DFT results

Compound; Case; Theory; Remark; Result
single W-for-Ti substitution 3.1 Å under the mixed Si–Ti termination of TiSi(210); setting with a > c > b; r2SCAN+rVV10 on rescaled rev-vdW-DF2 geometries; the same calculation in rev-vdW-DF2 missed its lab check on pure metals; "substitution energy (W taken from solid W, Ti returned to solid Ti) 1.33 eV; segregation energy (from the like site 5.1 Å deep, negative if this site is favored) -0.12 eV"
Br in place of one Ti atom in the top plane of the Si/Ti-terminated C54-TiSi2(131) surface; axes a < b < c, Br relaxes off the site; rev-vdW-DF2; "this method missed its lab check on pure metals; metastable, as the impurity lies lower away from the site"; substitution energy (Br taken from gaseous HBr minus ½ H2, Ti returned to solid Ti) 0.21 eV